According to r2SCAN, BiB₃O₃S₃ in R3 (temperature: 300, carriers: electrons, doping: 19) has a relative contribution of polar optical phonons to electron scattering in the pure crystal at 300 K of 64 %, a 1/τ_POP (electrons, pure crystal, 300 K) of 118.6 per ps, a deformation potential Ξ of the conduction band of 1.9 eV and an ε_inf specified in the AMSET settings of 5.3.